Task: estimate the HSE06 on r2SCAN geometries result for a Zn atom (bonded to 3 O and 1 H; to 4 O without the defect; 1.77 Å from the defect) at an O vacancy holding one H (charge +1; as H on metal; the missing O was bonded to 1 In, 1 Ga and 2 Zn; nearest metals Ga at 1.9 Å, Zn at 2.0 Å, In at 2.5 Å, Zn at 2.6 Å and Zn at 3.3 Å) in a-InGaZnO (In:Ga:Zn = 1:1:4) (remark: such values missed their lab check; a learned potential made the glass).
Answer: quadrupole coupling C_Q of ⁶⁷Zn 19.6 MHz

Task: estimate the PBEsol on HSE06 geometries result for the Cu_i defect in alpha-Al2O3 (R-3c) (charge +3, spin 1, about S6 symmetry, nucleus: Al with 6 O at 1.80 to 2.11 Å, 2.85 Å from the atom with the most spin, mean of 6 alike) (remark: the isotropic part lacks core polarization).
Answer: isotropic ²⁷Al hyperfine coupling a -1.90 MHz and axial ²⁷Al hyperfine coupling b (A∥ = a + 2b) 0.50 MHz

Q: What does HSE06 on r2SCAN+rVV10 geometries give for a free-standing (110) film of 8 cation layers cut from zinc blende (F-43m) AlN (indexed with a = 4.4 Å, b = 4.4 Å, c = 4.4 Å, no adsorbates) (remark: this method missed its lab check; the k-mesh can miss a band edge)?
A: The ionisation energy (from the bulk band edge, mean of both faces) is 6.92 eV.

Task: estimate the transition-state theory on CCSD(T)//PBE0-D3(BJ) result for the gas-phase reaction Al(iBu)3 + HF → Al(iBu)2F + isobutane (remark: not checked against measurements; the reactants first form a complex; the barrier from the reactants' complex may be much higher).
Answer: log10 of the rate per molecule in s⁻¹ under 100 Pa of the co-reactant (200 °C) 5.0, log10 of the rate per molecule in s⁻¹ under 100 Pa of the co-reactant (300 °C) 4.6 and log10 of the rate per molecule in s⁻¹ under 100 Pa of the co-reactant (400 °C) 4.4

Q: What does transition-state theory on rev-vdW-DF2//r2SCAN+rVV10 give for the reaction Hf(NMe2)4 → C8H23HfN4* + H* (by C-H scission; Hf(NMe2)4 = tetrakis(dimethylamido)hafnium) at a full inhibitor layer of 3-hexyne (bound by hexyne → C6H9* + ½ H2; 3.3 per nm²) on Mo(110) (clean surface) (1.54 nm² surface unit cell, gas-phase pressure of 10 Pa) (remark: not checked against measurements; a product has no bond to the surface, and might desorb; with estimated vibrations)?
A: The log10 of the reverse rate constant in s⁻¹ (250 °C) is -1.9.

Task: estimate the LAK on r2SCAN geometries result for an O atom (bonded to 1 Ga and 2 Zn; to 2 Ga and 1 Zn without the defect; 3.67 Å from the defect) at interstitial H (charge -1; as a hydroxyl; nearest metals Ga at 2.3 Å, Ga at 2.4 Å, Ga at 2.4 Å, Ga at 2.9 Å and Ga at 3.0 Å) in amorphous Ga-Zn oxide (Ga:Zn = 5:1) (remark: such values missed their lab check; a learned potential made the glass; metals trap two of the electrons, and in HSE06 such forms are almost never as stable as charge +1).
Answer: quadrupole coupling C_Q of ¹⁷O 3.41 MHz

Task: estimate the PBEsol (partly with r2SCAN force constants) + T-matrix and Boltzmann transport result for Mg on C's site in 4H-SiC (P63mc) (4H polytype, quasi-cubic (k) C site, neutral, Mg relaxed off the site, like an interstitial beside a vacancy, 1e20 defects/cm³, averaged over directions) (remark: the same calculation in r2SCAN missed its lab check; from a small supercell, whose images affect the defect strongly).
Answer: lattice thermal conductivity at 300 K (free paths limited by boundaries to 20 nm) 19.7 W/(m K), lattice thermal conductivity at 300 K (free paths limited by boundaries to 100 nm) 36.0 W/(m K) and lattice thermal conductivity at 300 K (free paths limited by boundaries to 1000 nm) 62.7 W/(m K)

Q: What does r2SCAN give for near-interface O interstitial in SiO2/Si(110) (Δz = 0.3 Å into Si from interface 1, 3 Si bonded in the +2 state, 2 Si in the 0 state) (remark: one site in one model; one charge is only metastable; its depth differs with its charge; the same calculation in HSE06 missed its lab check)?
A: The transition level above valence band of Si (+2/+1) is -0.19 eV, the transition level above valence band of Si (+2/0) is -0.94 eV and the transition level above valence band of Si (+1/0) is -1.68 eV.

Q: What does ωB97M-V/SMD//B3LYP-D4 give for OH⁻ attack on SiH3-Cl in water leading to Si–Cl cleavage (3 additional explicit water molecules, 1 M etchant, direct pathway without adduct formation) (remark: this method missed its lab check)?
A: The Gibbs energy of the reactant complex relative to the separated reactants (25 °C) is 33.0 kJ/mol and the Gibbs energy of the product complex relative to the separated reactants (25 °C) is -91.0 kJ/mol.

Task: estimate the HSE06 result for an O vacancy (charge +1; the missing O was bonded to 4 Zn; nearest metals Zn at 1.9 Å, Zn at 2.1 Å, Zn at 2.3 Å, Zn at 2.4 Å and Zn at 3.4 Å) in amorphous oxide of In and Zn in the atomic ratio 1:3 (remark: not checked against measurements; a learned potential made the glass; the structure isn't a minimum in HSE06; it may ionize in a larger cell).
Answer: energy relative to the mean of the two neighbouring charge states (positive if this form is never stable) 0.57 eV

Q: What does optB88-vdW//rev-vdW-DF2 give for C2H4 on C-precovered Ir(111) (3.9 C/nm²) (periodic surface cell of 1.03 square nanometres) (remark: the same calculation in rev-vdW-DF2 missed its lab check on clean surfaces; the search may have missed a lower arrangement of the layer)?
A: The adsorption energy (negative if bound) is -1.12 eV and the change in adsorption energy from the clean surface (positive if weaker) is 0.23 eV.

Task: estimate the r2SCAN+rVV10 result for lone Cu atom on a substrate-free pristine hexagonal bilayer SiO2 membrane (remark: this method missed its lab check).
Answer: binding energy (at its deepest site, against the free atom, positive if bound) 0.51 eV, energy relative to the free atom (at the transition state for passing through) -0.10 eV, energy relative to bulk Cu (at its deepest site) 3.63 eV and energy relative to bulk Cu (at the transition state for passing through) 4.04 eV

Task: estimate the transition-state theory on ωB97M-V//r2SCAN+rVV10 result for the reaction O-[C5H13O2Si]* + MoO2Cl2 → O-MoO2Cl* + [C5H13O2Si]Cl* at a full inhibitor layer of trimethoxy(propyl)silane (bound by Si(nPr)(OMe)3 + H* → SiC5H13O2* + CH4O; 2.3 per nm²), less one molecule per cell, on hydroxylated m-ZrO2(-111) with 4.5 bridging OH/nm² (1.33 nm² surface unit cell, gas-phase pressure of 10 Pa) (remark: not checked against measurements; with estimated vibrations).
Answer: log10 of the rate constant of the reaction from the adsorbed state in s⁻¹ (400 °C) -4.2

Q: What does r2SCAN+rVV10 give for brookite TiO2 with 4 Al for Ti and 4 Ta for Ti in 8 formula units (lowest arrangement found, stress-free, space group Pca21) (remark: not checked against measurements; the brookite cell's phonons weren't tested)?
A: The mean bond length of Ta is 1.970 Å, the effective coordination number of Ta is 5.7, the mean bond length of Al is 1.909 Å and the effective coordination number of Al is 6.

Q: What does harmonic transition-state theory on RPBE//rev-vdW-DF2 give for CH3NCH* → CH3N* + CH* on Si-terminated Mo3Si(110)?
A: The log10 of the forward rate constant in s⁻¹ (200 °C) is 4.0, the log10 of the forward rate constant in s⁻¹ (300 °C) is 5.7, the log10 of the forward rate constant in s⁻¹ (400 °C) is 6.9 and the log10 of the backward rate constant in s⁻¹ (300 °C, per site at unit coverages) is 3.1.

Task: estimate the RPBE result for atomic H adsorbed on Co(0001), with a full layer of H in fcc hollows (areal density of adsorbates: 1.19 nm⁻²) (remark: not checked against measurements).
Answer: adsorption energy (negative if bound) -1.87 eV and adsorption energy (against half a free H2 molecule) 0.42 eV

Q: What does r2SCAN give for a Zn atom (bonded to 4 O; 3.94 Å from the defect) at an O vacancy (charge 0; the missing O was bonded to 2 Ga and 1 Zn; nearest metals Zn at 1.6 Å, Ga at 1.8 Å, Ga at 1.8 Å, Zn at 3.2 Å and In at 3.4 Å) in a-InGaZnO4 obtained at a quenching rate of 270 K ps⁻¹ (remark: not checked against measurements; a learned potential made the glass; with the core hole its sign may differ)?
A: The initial-state Zn 1s binding-energy shift (relative to its element's mean in the defect-free film) is 0.06 eV and the initial-state Zn 1s binding-energy shift (relative to the same atom without the defect) is 0.17 eV.

Q: What does HSE06 give for the Ag_i defect in m-HfO2 (remark: this charge state isn't settled)?
A: The distance from the Ag atom to its nearest neighbour, O (charge -2) is 2.21 Å and the distance from the Ag atom to its nearest neighbour, O (charge -3) is 2.23 Å.

Q: What does HSE06 (relaxed in HSE06) give for an interstitial O2 molecule in amorphous In-Ga-Zn oxide (In:Ga:Zn = 1:3:2) (at a site beside a void where it rests at charge 0 as a triplet O2 molecule, with O bonded to no metal, and O bonded to no metal, Fermi level at the conduction band minimum, against O2 gas) (remark: a learned potential made the glass; not checked against measurements, and a related check on crystals missed; without dispersion; one site in one model)?
A: The formation energy (charge 0) is 1.18 eV, the formation energy (charge -1) is 0.07 eV and the formation energy (charge -2) is -0.85 eV.

Task: estimate the RPBE//rev-vdW-DF2 result for the reaction RuCl4(g) → 1/2 [RuCl4]2(g) (remark: this method missed its lab check, putting depositions too far uphill).
Answer: electronic reaction energy -0.13 eV, reaction free energy with each gas at 1 bar (200 °C) 0.30 eV, reaction free energy with each gas at 1 bar (300 °C) 0.38 eV and reaction free energy with each gas at 1 bar (400 °C) 0.46 eV

Q: What does r2SCAN+rVV10 give for AlN in the flat-layer P6_3/mmc-type hexagonal structure (planarity imposed), 27.1% of cation sites occupied by Sc (in-plane lattice fixed to that of wurtzite (0001) at +1% biaxial strain, one Al35Sc13N48 special quasirandom structure) (remark: not checked against measurements)?
A: The energy relative to the wurtzite film is 206.5 meV per formula unit.

Q: What does PBEsol give for tetragonal (P42/nmc) HfO2 with uncompensated vacancies on 4.69% of the O sites (stress-free, Hf32O61 cell) (remark: the same calculation in r2SCAN+rVV10 missed its lab check)?
A: The energy relative to the polar Pca21 phase is 64.2 meV per formula unit.

Task: estimate the RPBE ΔSCF on r2SCAN+rVV10 geometries result for a C atom (bonded to 3 H and N; one of 6 alike) of intact adsorbed HfCp(NMe2)3 on pristine (001) facet of C54-type TiSi2 (adsorbed at an areal density of 0.64/nm²) (remark: not checked against measurements; the thin slab distorts; the surface is metastable, as it has a lower form; partly dissociated, with a bond stretched by over 18%; the hole is probably overscreened in this small cell; a charge-transfer final state, so the main line may lie higher).
Answer: core-level C 1s binding-energy shift (relative to C bonded to 3 H and N in gaseous HfCp(NMe2)3, after adding the adsorbate-free surface's work function) -0.99 eV

Task: estimate the r2SCAN result for Cd_Ru at the (0001) I2 stacking fault in hexagonal Ru (P63/mmc) (remark: this method missed its lab check; the reference site may not be converged).
Answer: change in the fault energy per 1% of sites (estimated for a dilute random solution) -39.4 mJ/m²

Task: estimate the r2SCAN + a Boltzmann size-effect model result for CrB-type ScSi (Cmcm) (single-crystalline, specularity parameter p = 0, average over crystal orientations) (remark: not checked against measurements; its bulk resistivity comes from a calculation that missed its lab check).
Answer: thin-film resistivity at 295 K (5 nm thick) 58.0 μΩ cm, thin-film resistivity at 295 K (10 nm thick) 43.6 μΩ cm, thin-film resistivity at 295 K (20 nm thick) 36.0 μΩ cm and thin-film resistivity at 295 K (50 nm thick) 31.6 μΩ cm

Q: What does PBEsol give for NaCl-type AlN with Sc substituting 50% of the cations (no applied stress, one SQS realization with cell contents Al24Sc24N48) (remark: the same calculation in r2SCAN+rVV10 missed its lab check)?
A: The energy relative to the wurtzite phase is -171.3 meV per formula unit.

Q: What does r2SCAN give for the Y_Ga defect in Ga1 N1?
A: The Bader charge of the Y atom (defect charge 0) is 1.98 e.

Q: What does transition-state theory on rev-vdW-DF2//r2SCAN+rVV10 give for the reaction O-[C5H13O2Si]* + MoO2Cl2 → O-MoOCl2(O[C5H13O2Si])* at a full inhibitor layer of trimethoxy(propyl)silane (bound by Si(nPr)(OMe)3 + H* → SiC5H13O2* + CH4O; 2.0 per nm²) on amorphous TiO2 with 4.1 OH per nm² (1.46 nm² cell, gas at 10 Pa) (remark: not checked against measurements; an unconfirmed saddle; one patch of a glass that a learned potential made; the product can fall back, so it assumes a further step that takes 1 s; with estimated vibrations)?
A: The log10 of the net rate per site in s⁻¹, ignoring competing reactions (250 °C) is -10.0, the log10 of the net rate per site in s⁻¹, ignoring competing reactions (400 °C) is -10.9 and the log10 of the net rate per site in s⁻¹, ignoring competing reactions (550 °C) is -11.4.

Task: estimate the HSE06 result for wurtzite Al0.83Sc0.17N with Ga on 8.33% of the cation sites (stress-free, one quasi-random Al36Sc8Ga4N48 cell) (remark: not checked against measurements).
Answer: lattice constant a 3.186 Å and lattice constant c 5.020 Å

Task: estimate the r2SCAN+rVV10 on r2SCAN geometries result for Bi dissolved interstitially in a-SiCN:H with 39% H (0 charge state, average over supercells) (remark: not checked against measurements; the glass is a bond-switching model; charge or spin leaves the guest in some cells; an electronic state is unsure).
Answer: barrier to migrate 10 Å from its lowest site 2.07 eV

Task: estimate the r2SCAN + Boltzmann transport with a constant relaxation time result for tetragonal In8 La2 Rh1 (P4/mmm) (cell and coordinates from the r²SCAN meta-GGA) (remark: this method missed its lab check on Hall coefficients for a constant mean free path; so anisotropic that a polycrystal's value can lie far from the mean).
Answer: ordinary weak-field Hall coefficient at 295 K (negative if electron-like) (field along a) -2.05 ×10⁻¹⁰ m³/C, ordinary weak-field Hall coefficient at 295 K (negative if electron-like) (field along c) -4.65 ×10⁻¹⁰ m³/C and ordinary weak-field Hall coefficient at 295 K (negative if electron-like) (averaged over directions) -2.92 ×10⁻¹⁰ m³/C

Task: estimate the r2SCAN-D4/SMD//B3LYP-D4 result for the aqueous cleavage of the Si-O bond of Si(OSiH3)(OH)2-OSiH3 (a cluster model of SiO2) by acid hydrolysis with H3O⁺ (3 further explicit waters, etchant at 1 mol/L, associative path) (remark: this method missed its lab check; the change with temperature is unreliable; probably too high, as the hydronium must stay beside the bond).
Answer: log10 of the Eyring rate per bond in s⁻¹ (80 °C, 1 mol/L of etchant) -1.1 and log10 of the Eyring rate per bond in s⁻¹ (160 °C, 1 mol/L of etchant) -0.5